DFT results

compound & symmetry & system & functional & remark & E$_{vac}$ − E$_{VBM}$ [eV] \\
\hline
SiSbTe3 & No. 148 & two-dimensional (2D) nanosheet, 2L & HSE12s & - & 5.13 \\
TiSi3C4 & Cm & (010) surface, 4.7 Å film & r2SCAN+D3(BJ)-ATM & - & 4.83 \\
Hg$_4$CdS$_2$Se$_3$(100) surface & No. 119 & 4.3 Å slab & PBEsol & - & 5.36 \\
BaTeSe$_2$(001) surface & No. 15 & 10.8 Å slab & rVV10 & - & 4.87 \\
MoSnPtS$_6$ & No. 149 & 2D sheet, 2 layers thick & HSE12s & doubtful: the cells may differ in a second way, such as a distortion that only some of them made, so their differences needn't come from the stated change & 5.91 \\
Li2S & Pnma & (010) surface, 9.4 Å film & HSE06 & - & 5.65 \\
monoclinic aluminum orthoniobate(001) surface & No. 12 & 12.3 Å slab & HSE06@PBE & - & 8.11 \\
Cu$_2$MgSe$_2$ & - & (11$\bar{2}$0)-oriented film, film thickness ~8 Å, plane indexed on the ordered lattice & HSE12 & - & 5.58 \\
V$_3$Mg$_2$O$_8$(100) surface & No. 12 & 4.9 Å slab & HSE06 & - & 4.30 \\
PtS2Cl2 & C2/m & sheet, 2 layers & r2SCAN+rVV10 & - & 7.04 \\
CsS3 & P-1 & (010) surface, 9.1 Å film & rSCAN & - & 4.32 \\
Bi$_2$AgO$_3$F(010) surface & No. 11 & 8.9 Å slab & optPBE-vdW & - & 5.29 \\
Hf4SnS10 & C2/m & sheet, 2 layers & r2SCAN+D3(BJ) & - & 6.80 \\
trirutile VTa$_2$O$_6$(100) surface & - & 4.8 Å slab & PBEsol & not the ground state & 5.09 \\
GaInAs$_2$(100) surface & No. 115 & 10.4 Å slab & r2SCAN & - & 5.03 \\
V$_2$Pd$_3$S$_8$ & No. 164 & 2D sheet, 2 layers thick & rVV10 & - & 6.70 \\
CoTeBr & No. 12 & 2D sheet, 2 layers thick & optPBE-vdW & - & 5.23 \\
SrBaSi(100) surface & No. 62 & 8.4 Å slab & r2SCAN & - & 1.91 \\
Al6AsSb5 & C2 & (100) surface, 12.9 Å film & TPSS & - & 4.95 \\
HgBaKSb(110) surface & No. 216 & 8.7 Å slab & r2SCAN & - & 3.12 \\
Zn$_3$Cd$_2$S$_3$Se$_2$(11$\bar{2}$0) surface & No. 160 & 8.0 Å slab & HSEsol & - & 6.50 \\
Mo$_4$WS$_{10}$ & No. 8 & 2D sheet, 1L & r2SCAN+D3(BJ) & - & 6.09 \\
Ga$_2$Fe$_2$S$_5$ & No. 164 & 2D sheet, 1L & HSE06 & not the ground state & 5.02 \\
Pb$_2$SSe(110) surface & No. 141 & 4.2 Å slab & r2SCAN & - & 4.96 \\